DFT results

According to DD-PBE0 on HSE06 geometries, a Si vacancy defect paired with B incorporated on the Ge sublattice in zinc-blende SiGe (an ordered alloy, charge 0, spin 1/2, about Cs symmetry, nucleus: Si with 4 Ge at 2.40 to 2.41 Å, 6.06 Å from the atom with the most spin) (remark: the isotropic part lacks core polarization) has a ²⁹Si isotropic hyperfine coupling constant of -12.8 MHz and a ²⁹Si anisotropic hyperfine parameter b (with A∥ = a + 2b) of -1.68 MHz.
At the r2SCAN-D4//ωB97X-D3(BJ) level, the gas-phase dissociative electron attachment e⁻ + ZnF(acac) → ZnF⁻ + acac (acac: acetylacetonato) (remark: not checked against measurements) shows an E$_{th}$ (thermochemical, 0 K) of 2.12 eV.
At the r2SCAN+rVV10 level, pseudomorphic Re on bare MgO(100) (1 monolayer) shows a work function (WF) of 4.75 eV, a shortest interfacial bond length to substrate O of 2.10 Å, an atoms-in-molecules (AIM) charge per atom of the first layer of -0.16 e, a surface-layer spin moment per atom, magnitude, from Hirshfeld analysis of 0.47 μB and a top-layer d-band centroid relative to the Fermi energy of -0.77 eV.
At the HSE06 hybrid DFT level, the β-Ga$_2$O$_3$ (110) twin boundary (remark: not checked against measurements; a lower structure may exist) shows a GBE (grain boundary energy) of 1.172 J/m².
At the HSE06 on r2SCAN geometries level, an O atom (bonded to 4 Zn at 1.99 to 2.13 Å) in amorphous In-Zn-O with In:Zn = 1:3 (defect-free, quenched sample 1) (remark: such values missed their lab check; a learned potential made the glass; the sign means little, as η is near 1) shows a nuclear quadrupole coupling constant C_Q of ¹⁷O of 2.84 MHz.
At the ωB97M-V//ωB97X-D3(BJ) level, the gas-phase ion-pair formation e⁻ + AlH(NMe2) → Al(NMe2)⁺ + H⁻ + e⁻ (remark: not checked against measurements; unsure, as CCSD(T) disagrees) shows an E$_{th}$ (thermochemical, 0 K) of 8.56 eV.
According to DFT (PBEsol), perovskite-phase LaAlO$_3$ ((111) film at 0% biaxial strain, space group C2/c, pseudocubic axes a ≤ b ≤ c) (remark: not checked against measurements) has an a of 3.771 Å, a cell parameter along the b axis of 3.785 Å, a c of 3.786 Å, a volume per f.u. of 54.04 Å3, a mean angle subtended at a shared anion by adjacent octahedral cations of 168.2 ° and a max(abs(α − 90°), abs(β − 90°), abs(γ − 90°)) of 0.2 °.
According to r2SCAN+rVV10//rev-vdW-DF2, the reaction MoH2(Cp)* → MoH(Cp)* + H* on Si-terminated Mo3Si(110) (remark: the same calculation in rev-vdW-DF2 missed its lab check) has an E$_{TS}$ − E$_{IS}$, with the adsorbed reactant as initial state of 0.16 eV.
According to r2SCAN+rVV10 on rescaled r2SCAN geometries, B migration by the interstitial mechanism in WSi2 (space group I4/mmm) (remark: not checked against measurements) has a 3D migration energy barrier E$_m$ without zero-point correction of 2.46 eV and an activation energy for three-dimensional migration including r2SCAN zero-point energy of 2.44 eV.
According to TASK, oxygen vacancy near the a-Al$_2$O$_3$/a-InGa$_3$Zn$_2$O$_8$ interface (4.0 Å into the amorphous InGa3Zn2O8 from interface 1, at a site bonded to 2 Ga + 1 In) (remark: one site in one model; a nearby site is lower; a lower state of another sort isn't counted; not converged with the cell's size; a lower structure may be missing; the same calculation in HSE06 missed its lab check) has a +2/0 CTL referenced to the VBM of amorphous InGa$_3$Zn$_2$O$_8$ of 1.61 eV.
At the ωB97M-V/C-PCM//B3LYP-D4 level, the aqueous cleavage of the Si-O bond of Si(OH)2-O in the ring Si(OH)2O(SiH2O)2 (a cluster model of strained SiO2) by water (helped by H3PO4) (3 further explicit waters, etchant at 1 mol/L, associative path) (remark: this method missed its lab check; in ωB97M-V/SMD it lies below a neighboring minimum, so is no barrier from that side) shows a ΔG(separated reactants → TS2) at 25 °C (H transfer) of 70.4 kJ mol⁻¹.
At the binary-encounter-Bethe (BEB) theory on Hartree-Fock orbitals with an ωB97M-V threshold level, gaseous BCl2(NEt2) (name: dichloro(diethylamino)borane) (remark: not checked against measurements) shows a Maxwellian electron-impact ionization rate coefficient at T$_e$ = 2 eV of 3.2e-16 m³/s, a Maxwellian electron-impact ionization rate coefficient at T$_e$ = 3 eV of 2.9e-15 m³/s, a Maxwellian electron-impact ionization rate coefficient at T$_e$ = 5 eV of 2.2e-14 m³/s and a Maxwellian electron-impact ionization rate coefficient at T$_e$ = 10 eV of 1.3e-13 m³/s.
According to r2SCAN+rVV10 on rev-vdW-DF2 geometries, an ordered monolayer of the thiol C6HF5S (R-SH → RS* + H*, R = pentafluorophenyl, H* on a surface anion) on bare α-Al2O3(0001) (2.04 molecules per nm², 2 per cell) (remark: this kind of calculation missed its lab check; such changes were mostly too negative; a surface atom has sunk, which raises the work function, and another form may be as low) has a coating-induced work function change Δφ from the vacuum level shift under flat-band conditions of 1.09 eV.
At the r2SCAN+rVV10 on r2SCAN geometries level, Cu interstitial in a-Y$_2$O$_3$ (charge +2, Fermi level at mid-gap, mean over cells' lowest sites) (remark: not checked against measurements; a learned potential made the glass; the glass settled further in some cells) shows a formation energy in the Cu-rich limit (bulk Cu reference) of 1.00 eV and a solution energy relative to a free Cu atom of -3.14 eV.
At the r2SCAN with HSE06 band edges level, a Mo interstitial in ferroelectric LiTaO$_3$ (remark: a lower state may be missing; a further charge may be stable) shows a minimum stable charge state of 0.00 e.
At the LAK on r2SCAN geometries level, a Zn atom (neighbours O at 1.99, 2.01 and 2.01 Å; H at 1.65 Å; nearest metal Zn at 2.80 Å; 1.65 Å from the defect) at interstitial H (charge -1; as H on metal; nearest metals Zn at 1.7 Å, In at 2.0 Å, Ga at 2.4 Å, Zn at 3.0 Å and Ga at 3.1 Å) in melt-quenched amorphous InGaZnO$_4$ (quench rate 3 K/ps) (remark: such values missed their lab check; a learned potential made the glass; usually not the lowest form at this charge) shows a ⁶⁷Zn quadrupolar coupling constant C_Q of 8.8 MHz and an electric field gradient asymmetry parameter of 0.53.
At the rev-vdW-DF2 with HSE06 band edges level, Al incorporated on the Ba sublattice in tetragonal BaTiO$_3$ (with the pure elements as reservoirs) (remark: the perfect host is probably unstable at 0 K; not checked against measurements) shows a defect formation energy E^f for a mid-gap Fermi level of 1.80 eV and a preferred defect charge q with the electron chemical potential at mid-gap of 1 e.
According to r2SCAN + Boltzmann transport with electron-phonon scattering, β-LiAl (remark: this method missed its lab check on Hall coefficients for a constant mean free path) has an ordinary R$_H$ at 295 K (low-field limit, negative if electron-like) of 32.1 ×10⁻¹⁰ m³/C and a 295 K carrier Hall mobility (phonon scattering only) of 83 cm2/V·s.
At the transition-state theory on r2SCAN+rVV10 level, one CO molecule in hydrogenated amorphous silicon nitride (SiN:H) with 20% H (modelled as Si44N62H26) (at one cell's bottleneck, in a ring of 9 Si and 9 N atoms, centred 1.87 Å from the nearest atom of the undisturbed glass, closest contact C to H 1.84 Å) (remark: not checked against measurements; the glass is a bond-switching model; for the intact gas, which may also react with the glass; uncertain by an order of magnitude or more; a real film may be far more permeable) shows a log10 permeability coefficient (mol m⁻¹ s⁻¹ Pa⁻¹) for that cell at 25 °C, dilute gas of -33.0, a log10 permeability coefficient (mol m⁻¹ s⁻¹ Pa⁻¹) for that cell at 200 °C, dilute gas of -26.7 and a log10 permeability coefficient (mol m⁻¹ s⁻¹ Pa⁻¹) for that cell at 400 °C, dilute gas of -23.4.
At the r2SCAN meta-GGA level, Al at the Σ11 (113)[1$\bar{1}$0] symmetric tilt grain boundary of fcc Ir (one solute atom per 0.86 nm²) (remark: only its sign was checked against measurements) shows a free-surface minus interface segregation energy per solute atom (Rice-Wang, negative = embrittling), with the most stable site on either fracture surface of -0.47 eV and a solute-induced change in work of separation, with the solute at its most stable site on either fracture surface of -0.09 J/m².
According to HISS, a Si dangling bond (backed by one Ge, one O and one Si) near the interface of HfO2/SiO2 on Si0.75Ge0.25(001) strained to Si (0.6 Å into the Si0.75Ge0.25 from interface 1, the upper (001) face of Si0.75Ge0.25 against SiO2) (remark: one site in one model; the same calculation in HSE06 failed its lab check on Si and SiC) has a (+1/0) charge transition level above the VBM of Si$_{0.75}$Ge$_{0.25}$ of 0.34 eV.
According to PBEsol on HSE06 geometries, a N vacancy defect paired with a Ga vacancy defect in GaN (charge +1, spin 1/2, about C1 symmetry, nucleus: N with 3 Ga at 1.85 to 1.87 Å, 3.45 Å from the atom with the most spin, mean of 2 alike) has an a$_{iso}$(¹⁴N) of 6.60 MHz, a ¹⁴N anisotropic hyperfine constant b (A∥ = a + 2b) of 4.36 MHz, a quadrupolar coupling constant C$_Q$ for nitrogen-14 of -1.44 MHz and a Voronoi atomic spin population ρ of 0.095 electrons.
According to r2SCAN-D4//PBE0-D3(BJ), the gas-phase reaction MoCl5 + H2O → MoCl4(OH) + HCl (remark: not checked against measurements) has a ΔH_298K for the reaction of -4.2 kJ mol⁻¹.
At the DFT (PBEsol) level, lanthanum-doped Hf$_{0.5}$Zr$_{0.5}$O$_2$ in the polar Pca2_1 phase, La on 18.8% of cation sites with compensating V_O on 4.69% of O sites (stress-free, one quasi-random Hf13Zr13La6O61 cell, single domain, axis 1 the long one and 3 along the polarization as counted from fluorite) (remark: not checked against measurements) shows a piezoelectric coefficient e$_{31}$ of -0.51 C m⁻², a piezoelectric coefficient e$_{32}$ of -0.47 C m⁻², a piezoelectric coefficient e$_{15}$ of -0.04 C m⁻² and a piezoelectric coefficient e$_{24}$ of 0.63 C m⁻².